Calculated properties

Q: What does DFT (PBE) give for a (001) film of RbBr (about 10 Å thick, with K for the outermost Rb)?
A: The calculated lowest direct bandgap is 4.334 eV.

Q: What does PBE+SOC give for the (100) surface of PtPdGeSi (space group Pmn21) (7.2 Å film)?
A: The electronic density of states near the Fermi level (within about 0.2 eV) is 0.407 states/eV per atom.